Simulation summary

Boltzmann equation in PET-MAD, on a structure that the potential relaxed and DFT didn't run on LuAgMg4S6 (Fddd), temperature: 300 finished: mean LTC at room temperature (phonon Boltzmann equation, machine-learned force field) = 1.49 W m-1 K-1, MLIP-BTE lattice thermal conductivity κL in the best-conducting direction at room temperature = 1.68 W m-1 K-1, smallest eigenvalue of κ_lat (ML potential, phonon BTE, T = 300 K) = 1.20 W m-1 K-1, max/min LTC anisotropy at room temperature (MLIP-BTE) = 1.39, MLIP-BTE average κ_lat at room temperature with no isotope scattering = 1.50 W m-1 K-1, mode-averaged relative phonon linewidth ⟨Γ/ω⟩ (MLFF + BTE, 300 K) = 4.70 %
r2SCAN run on CsBaBi (Pnma) finished: calculated lowest direct bandgap = 1.19 eV
Boltzmann equation in r2SCAN+U+rVV10 run on NaTi2BrCl8 (C2/c) finished: coherence fraction κC/κL at room temperature (r2SCAN+U, BTE) = 45.00 %, lowest directional κL at room temperature (r2SCAN+U, phonon BTE) = 0.49 W m-1 K-1, r2SCAN+U Boltzmann-transport phonon thermal conductivity anisotropy factor (highest/lowest direction) at room temperature = 1.63, r2SCAN+U BTE mode-averaged phonon linewidth normalized by frequency at room temperature = 6.60 %, average κL at room temperature (r2SCAN+U+vdW) = 0.61 W m-1 K-1
HSEsol run on In₂SeS (R3m) finished: formation enthalpy = -0.62 eV atom⁻¹
r2SCAN run on ZrTa2N (P4/nmm), (110) surface finished: surface formation energy = 2.22 J m-2
r2SCAN run on RbSbTeO₆ (Imma) finished: volume = 14.7 Å3/atom
r2SCAN run on LaAlO₃ (Imma) finished: formation enthalpy = -3.62 eV atom⁻¹ [expt.: LaAlO3 (perovskite, R-3c): formation enthalpy -1801.6 kJ/mol (298 K)]
HSE06 run on ZnPtF₆ (R3̄) finished: calculated lowest direct bandgap = 4.37 eV, calculated fundamental gap including spin–orbit effects = 4.28 eV